Computed values

crystal & symmetry & method & band gap by HSE06 [eV] \\
\hline
Na₂CdO₂ & Pbcn & HSE06 & 2.39 \\
MgFe₂O₄ (magnesium ferrite) & R3m & HSE06 & 2.58 \\
CrGeO4 & I41/a & HSE06 & 1.51 \\
Cs₃CuO₃ & P6₃/m & HSE06 & 2.39 \\